DFT results

[r2SCAN+rVV10] MgNb2RuSe6 (space group Pm): net spin moment = 0.0 μB per atom
[r²SCAN] BaSr5As3 (space group P-1) (remark: the magnetic order is undecided): net spin moment = 0.0 μB per atom
[r2SCAN+rVV10] Cs12GaGe4NbS18 (space group Cm): net spin moment = 0.0 μB per atom
[HSE06+D3] MnRuO3(SO4) (space group P-3) (remark: the magnetic order is undecided): net spin moment = 0.1 μB per atom